First-principles data

| crystal | system | theory | remark | result |
|---|---|---|---|---|
| CH₂C* → CHC* + H* on the Si-terminated (101̄1) surface of hexagonal MoSi₂ | - | optB88-vdW//rev-vdW-DF2 | the same calculation in rev-vdW-DF2 missed its lab check | intrinsic activation energy of the surface step, from the adsorbed reactant 1.47 eV |
| surface reaction Ta(CH₃OH)(NH)* → Ta(NH)* + CH₃OH* on the N termination of ε-phase TaN(101̄1) | - | r2SCAN+rVV10//rev-vdW-DF2 | the same calculation in rev-vdW-DF2 missed its lab check | intrinsic activation energy of the surface step, from the adsorbed reactant 1.27 eV |
| the reaction Ru(dmpd)* → Ru(CH3C(CH2)CC(CH2)CH3)* + H* on Ru(10-11) | dmpd: 2,4-dimethylpentadienyl | optB88-vdW//rev-vdW-DF2 | the same calculation in rev-vdW-DF2 missed its lab check | intrinsic activation energy of the surface step, from the adsorbed reactant 0.90 eV |
| reaction Ir(acac)3* → Ir(CH3C(O)CC(CH3)O)(acac)2* + H* on Ir(111) precovered with 7.4 Si per nm² | 1.61 nm² cell, acac: acetylacetonate | rev-vdW-DF2 | this method missed its lab check on clean surfaces' barriers | intrinsic activation energy of the surface step, from the adsorbed reactant 0.85 eV; transition-state level on the energy profile, with the gas-phase reactant as zero -1.29 eV; change in transition-state energy from the clean surface, with both energies relative to the gas 0.44 eV |
| surface decomposition of CH₃NHCH₂CH₂N(CH₃)CH₃* to CH₃N(CH₃)CH₂CH₂NCH₃* + H* on the Si termination of CoSi₂(111) | - | RPBE//rev-vdW-DF2 | - | intrinsic activation energy of the surface step, from the adsorbed reactant 0.80 eV; transition-state level on the energy profile, with the gas-phase reactant as zero 0.66 eV |
| reaction MoCp(CO)2(NO)* → Mo(cyclo[CCHCHCHCH])(CO)2(NO)* + H* on Mo(321) | - | rev-vdW-DF2 | this method missed its lab check; it probably has a faster way to split | intrinsic activation energy of the surface step, from the adsorbed reactant 1.18 eV; transition-state level on the energy profile, with the gas-phase reactant as zero -5.13 eV |
| SiH₂CH₃* → CH₃* + SiH₂* on Si-terminated NiSi₂(111) | - | RPBE//rev-vdW-DF2 | - | intrinsic activation energy of the surface step, from the adsorbed reactant 1.47 eV |
| splitting of surface-bound CHCHCHC into surface-bound CHCHC and CH on the Si-terminated (210) face of HfSi (b shortest, a longest) | - | optB88-vdW//rev-vdW-DF2 | the same calculation in rev-vdW-DF2 missed its lab check | intrinsic activation energy of the surface step, from the adsorbed reactant 1.28 eV |
| reaction MoHCp2* → MoH(Cp)* + (Cp)* on Si-terminated Mo3Si(110) | - | rev-vdW-DF2 | this method missed its lab check | intrinsic activation energy of the surface step, from the adsorbed reactant 0.11 eV |
| the reaction CH2OH* → CH2* + OH* on Si/Ti-terminated C54-TiSi2(131) (axes a < b < c) | - | rev-vdW-DF2 | this method missed its lab check | intrinsic activation energy of the surface step, from the adsorbed reactant 0.43 eV |
| the reaction SiClCH3* → SiCH3* + Cl* on Si-terminated TiSi(210) (axes b < c < a) | - | r2SCAN+rVV10//rev-vdW-DF2 | the same calculation in rev-vdW-DF2 missed its lab check | intrinsic activation energy of the surface step, from the adsorbed reactant 0.27 eV |
| the reaction Mo(N(CH3)2)* → Mo* + N(CH3)2* on Mo/N-terminated β-Mo2N(001) | - | optB88-vdW//rev-vdW-DF2 | the same calculation in rev-vdW-DF2 missed its lab check | intrinsic activation energy of the surface step, from the adsorbed reactant 0.84 eV |
| CCCC* → CCC* + C* on Si-terminated PtSi(011) (b < a < c setting) | - | optB88-vdW//rev-vdW-DF2 | the same calculation in rev-vdW-DF2 missed its lab check; the surface itself rearranges | intrinsic activation energy of the surface step, from the adsorbed reactant 2.93 eV |
| AlF₃* → AlF₂* + F* on W(110) | - | rev-vdW-DF2 | this method missed its lab check | intrinsic activation energy of the surface step, from the adsorbed reactant 0.58 eV; transition-state level on the energy profile, with the gas-phase reactant as zero -1.39 eV |
| BH₃(a) → BH₂(a) + H(a) on the Rh(111) surface with a preadsorbed chlorine density of 7.0 atoms/nm² | 1.01 nm² cell | RPBE//rev-vdW-DF2 | - | intrinsic activation energy of the surface step, from the adsorbed reactant 0.02 eV; reverse barrier height, Eb,rev, from products at infinite separation on the surface 0.30 eV; change in transition-state energy from the clean surface, with both energies relative to the gas 1.32 eV |
| the reaction Al(C2H5)2Cl* → Al(C2H5)2* + Cl* on Al/Co-terminated CoAl(110) | - | rev-vdW-DF2 | this method missed its lab check | intrinsic activation energy of the surface step, from the adsorbed reactant 0.02 eV; transition-state level on the energy profile, with the gas-phase reactant as zero -1.75 eV |
| splitting of surface-bound CH₃O into surface-bound HCHO and one hydrogen adatom on the nickel/silicon-terminated (010) face of NiSi (b the shortest axis, c the longest) | - | RPBE//rev-vdW-DF2 | - | intrinsic activation energy of the surface step, from the adsorbed reactant 1.38 eV |
| the reaction Al(C2H5)(Cp)* → Al(C2H5)* + (Cp)* on Al-terminated θ-CuAl2(001) | - | RPBE//rev-vdW-DF2 | a bond is so stretched that an adsorbate may be little more than its pieces; the saddle has no imaginary mode on a rigid slab; the top lies below the separated reactants or products | intrinsic activation energy of the surface step, from the adsorbed reactant -0.01 eV |
| HCOO* → HCO* + O* on Ni(111) | - | r2SCAN+rVV10//rev-vdW-DF2 | the same calculation in rev-vdW-DF2 missed its lab check | intrinsic activation energy of the surface step, from the adsorbed reactant 1.07 eV |
| CH₃C(O)CHO* → CH₃C(CH)O* + O* on Cu(111) | - | RPBE//rev-vdW-DF2 | the reactant is unbound in this method, so this means little | intrinsic activation energy of the surface step, from the adsorbed reactant 1.37 eV |
| Ta(CH₃)Cl₂* → TaCl₂* + CH₃* on Si-terminated TaSi₂(101̄2) | - | RPBE//rev-vdW-DF2 | the surface itself rearranges | intrinsic activation energy of the surface step, from the adsorbed reactant 0.58 eV |
| Al(CH₃)₃Cl* dissociation into Al(CH₃)₂Cl* and CH₃* on the Al/Ir-terminated IrAl(110) surface | - | optB88-vdW//rev-vdW-DF2 | the same calculation in rev-vdW-DF2 missed its lab check | intrinsic activation energy of the surface step, from the adsorbed reactant 0.06 eV |
| reaction SiCl2N(C(CH3)(NCH3))(CH3)* → Me-amd* + SiCl2* on Sc/Si-terminated ScSi(010) (axes c < a < b) | Me-amd: N,N'-dimethylacetamidinate | RPBE//rev-vdW-DF2 | the program warned about an electronic state; further bonds break past the saddle | intrinsic activation energy of the surface step, from the adsorbed reactant 0.19 eV |
| Sc(C₂H₅)Cl₂* dissociation into ScCl₂* and C₂H₅* on the Al/Sc-terminated Al₃Sc(111) surface | - | optB88-vdW//rev-vdW-DF2 | the same calculation in rev-vdW-DF2 missed its lab check; a stray imaginary mode, so a lower structure may lie near | intrinsic activation energy of the surface step, from the adsorbed reactant 0.61 eV |
| the reaction cyclo[C(CHCH3)CHCHCHCH]* → cyclo[C(CHCH2)CHCHCHCH]* + H* on Al-terminated RuAl(100) | - | RPBE//rev-vdW-DF2 | - | intrinsic activation energy of the surface step, from the adsorbed reactant 1.29 eV; transition-state level on the energy profile, with the gas-phase reactant as zero -0.12 eV |
| surface decomposition of CH₃CHCH₃* to CH₃CHCH₂* + H* on the Al termination of Al₃Ti(110) | - | r2SCAN+rVV10//rev-vdW-DF2 | the same calculation in rev-vdW-DF2 missed its lab check | intrinsic activation energy of the surface step, from the adsorbed reactant 1.31 eV |
| Ti(HBr)NBr₂* dissociation into TiNBr₂* and HBr* on the N/Ti-terminated TiN(100) surface | - | rev-vdW-DF2 | this method missed its lab check; a bond is so stretched that an adsorbate may be little more than its pieces; freeing the products takes more than this barrier; a reactant or product has no intact minimum | intrinsic activation energy of the surface step, from the adsorbed reactant 0.04 eV |